DFT results

PBEsol predicts that the band of the bend of SiH bonded to two Cl and Si (the higher in wavenumber of 2 such; one mode per cell) at the reacting site after the step SiHCl3(g) → SiHCl2* + Cl* (at two bonded surface atoms (bare Si and bare Si)) on otherwise hydrogen-terminated Si(110) surface (1.3 nm² supercell) (remark: not checked against measurements; the product may have lower forms; rough, from few k-points) has an in-plane IR intensity per cell (x + y) of 82 km/mol. rev-vdW-DF2 gives the band of the O-H stretch of weakly hydrogen-bonded OH bonded to Si (one mode per cell) at the reacting site after the step O-H* + SiMe3Cl → O-SiMe2Cl* + CH4 on amorphous SiO2 with 4.1 OH per nm² (1.5 nm² cell) (remark: not checked against measurements; one small patch, and a learned potential made the glass; the product may have lower forms) an IR intensity per cell with the field normal to the surface of 14 km/mol.